| Crystal | System | Method | Remark | Activation barrier from the adsorbed reactant [eV] |
|---|---|---|---|---|
| CH3CH2OH* → CH2CH2OH* + H* on Cp-precovered Mo(110) (2.3 Cp/nm²) | cell cross-section 1.75 nm^2 | RPBE//rev-vdW-DF2 | the reactant is unbound in this method, so this means little | 1.03 |
| the reaction Ir(CH2CHCHCH2)(Cp)* → Ir(cyclo[CCHCHCHCH])(CH2CHCHCH2)* + H* on Ir(111) precovered with 5.6 NH per nm² | 1.61 nm² cell | RPBE//rev-vdW-DF2 | the layer rearranges into a lower form than its reference; the layer has a lower arrangement that the search missed; counts from the reactant's rearranged layer; the top may be too high, as its layer is in a higher form than the reactant's; the search may have missed a lower arrangement of the layer; the reactant is unbound in this method, so this means little | 1.21 |
| the reaction Al(CH3)Cl* → AlCl* + CH3* on Rh(100) | - | rev-vdW-DF2 | this method missed its lab check; the saddle is mainly another motion than the bond's breaking | 0.23 |
| reaction Al(CH3)3* → Al(CH3)2* + CH3* on Al/Ni-terminated NiAl(110) precovered with 2.4 dmap per nm² | 1.64 nm² cell, dmap: 1-dimethylamino-2-propoxide | r2SCAN+rVV10//rev-vdW-DF2 | the same calculation in rev-vdW-DF2 missed its lab check on clean surfaces' barriers; the layer has a lower arrangement that the search missed; the saddle has no imaginary mode on a rigid slab | 0.08 |